Simulation summary

Formula; Case; Functional; Remark; Result
amorphous SiO2 with 4.1 OH per nm²; "C atom (in a molecule with no bond to the surface; bonded to 3 H and O; one of 3 alike) of intact adsorbed SiPh(OMe)3, coverage 0.69 per nm²"; r²SCAN ΔSCF on r²SCAN+rVV10 geometries; "not checked against measurements; one small patch, and a learned potential made the glass; the surface is metastable, as it has a lower form"; "core-level C 1s binding-energy shift (relative to C bonded to 3 H and O in gaseous SiPh(OMe)3) 0.07 eV; initial-state part of the C 1s shift (relative to C bonded to 3 H and O in gaseous SiPh(OMe)3) 0.70 eV; final-state (screening) part of the C 1s shift (relative to C bonded to 3 H and O in gaseous SiPh(OMe)3) -0.63 eV"
pristine a-InGaZnO4 after adsorption of 12.0 H/nm²; removal of one surface atom as H2O(g), lateral cell area of 1.16 nm²; HSE06//r²SCAN+rVV10; "not checked against measurements; a rebuilt layer, which a real surface needn't reach; an upper bound; one patch of a glass that a learned potential made"; ΔE_rem (minimum over sites found, any ligands supplied by the surface) 1.02 eV